Q: What does r2SCAN+U give for cuprous ferrite (CuFeO$_2$) (P4$_1$2$_1$2)?
A: The formation energy is -1.16 eV per atom.
As measured, CuFeO2 (R-3m) has a formation enthalpy of -127.3 kcal/mol, or -1.38 eV/atom (single crystal, 298 K).

Q: What does r2SCAN+U give for Bi2FeO5 (P4212)?
A: The shear modulus is 51 GPa and the Young's modulus is 136 GPa.

Task: estimate the r²SCAN result for a (210) slab of RuAlSr$_2$O$_6$ (Fm$\bar{3}$m).
Answer: surface energy 1.52 J/m²

Q: What does HSE give for Mn$_2$Sr$_3$Sb$_2$Te$_2$ (R$\bar{3}$m)?
A: The calculated least direct gap is 2.09 eV and the calculated band gap with spin-orbit coupling is 0.95 eV.

Task: estimate the r²SCAN result for GaNi$_4$Mn$_3$ (P4/mmm).
Answer: formation energy -0.31 eV per atom

Q: What does r²SCAN give for aluminum monotelluride (AlTe) (R3m)?
A: The density is 3.92 g/cm³, the energy above competing phases is -3 meV/atom and the cohesive energy is 3.40 eV/atom.

Q: What does r2SCAN+U give for VMg$_3$O$_4$ (P4/mmm)?
A: The formation energy is -2.81 eV per atom.

Q: What does r²SCAN give for In$_2$Mg$_2$BaN$_4$ (I4$_1$/a)?
A: The volume is 15.3 Å³ per atom.

Task: estimate the r2SCAN+U result for MnCo$_2$SiO$_6$ (P2/c).
Answer: calculated least direct gap 0.67 eV

Task: estimate the r2SCAN+rVV10 result for a (100) slab of SbC$_2$N$_2$F$_5$ (Cmcm).
Answer: surface energy 0.16 J/m²

Task: estimate the r2SCAN+rVV10 result for pyrite-type ruthenium ditelluride.
Answer: formation energy -0.41 eV per atom
When it is measured, the formation enthalpy is -179 kJ/mol (pyrite type, 298 K).

Task: estimate the r²SCAN result for MoHf$_3$Mn$_2$N$_3$ (P4/mmm).
Answer: volume 12.4 Å³ per atom

Q: What does r²SCAN give for ordered Sr$_{0.5}$Ca$_{0.5}$Ru$_2$As$_2$ (Cmmm)?
A: The formation energy is -0.74 eV per atom.

Q: What does HSE give for indium(III) selenide (In$_2$Se$_3$) (Cm)?
A: The calculated band gap is 1.23 eV.
Experiment gives In2Se3 (phase not stated) a band gap of 1.3 eV (indirect, bulk).

Q: What does r2SCAN+DMFT at 600 K with a fixed double counting, paramagnetic give for CoFe$_3$Li$_4$As$_4$ (Pban)?
A: The paramagnet's gap by DMFT is 0.0 eV, the largest instantaneous local moment along one axis by DMFT is 2.05 μB and the paramagnet's largest lasting local moment along one axis by DMFT is 0.90 μB.

Task: estimate the HSE result for CrMg$_6$O$_7$ (C2/m).
Answer: calculated least direct gap 4.47 eV

Q: What does r2SCAN+rVV10 give for Ru$_2$P$_2$Se (P$\bar{3}$m1)?
A: The net magnetic moment is 0.00 μB per atom.

Task: estimate the G₀W₀@HSE06 with spin-orbit coupling result for NaSrCd$_2$GeBi (P2$_1$/m) (start: HSE06).
Answer: margin of the class by G0W0 0.34 eV, inversion energy by G0W0 (negative if inverted) -0.37 eV and lasting inversion energy by G0W0 -0.34 eV

Task: estimate the HSE result for MoSc$_2$N$_3$ (C222).
Answer: mean altermagnetic splitting in HSE06 0.045 eV

Task: estimate the r²SCAN result for Mg3Zn2O5 (R-3m).
Answer: volume 9.5 Å³ per atom

Task: estimate the HSE result for Zr$_2$MgYSrN$_5$ (R3m).
Answer: calculated least direct gap 2.18 eV

Task: estimate the r2SCAN+U result for YTi2O5 (Cc).
Answer: formation energy -3.42 eV per atom

Task: estimate the r2SCAN+U result for VSiO$_3$ (R$\bar{3}$).
Answer: density 4.61 g/cm³ and energy above competing phases 110 meV/atom

Task: estimate the r²SCAN result for IrAu$_2$O$_3$ (Pm).
Answer: volume 14.4 Å³ per atom

Task: estimate the HSE result for NaTcO$_5$As (C2/c).
Answer: net magnetic moment 0.00 μB per atom

Q: What does r2SCAN+rVV10 give for NbO$_4$SeF (P2$_1$2$_1$2$_1$)?
A: The calculated least direct gap is 3.49 eV.

Task: estimate the r²SCAN result for SnV$_2$C MAX phase.
Answer: bulk modulus 138 GPa

Q: What does r²SCAN give for Rb2TlGaS4 (I-42m)?
A: The volume is 27.0 Å³ per atom.

Task: estimate the r2SCAN+U result for Fe$_2$SrO$_5$ (Pbam).
Answer: largest atomic moment 3.70 μB, magnetisation 0.00 T and lead of parallel spins over the best other order -132 meV per magnetic atom

Q: What does r2SCAN+DMFT at 600 K with a fixed double counting, paramagnetic give for Co$_3$Si$_5$ (P$\bar{4}$n2)?
A: The paramagnet's gap by DMFT is 0.0 eV, the mass enhancement by DMFT is 1.20, the electronic heat capacity coefficient γ by DMFT, per formula unit is 12.8 mJ/(mol K²), the largest instantaneous local moment along one axis by DMFT is 1.30 μB and the paramagnet's largest lasting local moment along one axis by DMFT is 0.11 μB.

Q: What does r2SCAN+rVV10 give for NbTi$_3$P$_5$ (P$\bar{3}$m1)?
A: The net magnetic moment is 0.00 μB per atom.

Q: What does r²SCAN give for YNi2C2 (Cmcm)?
A: The formation energy is -0.27 eV per atom.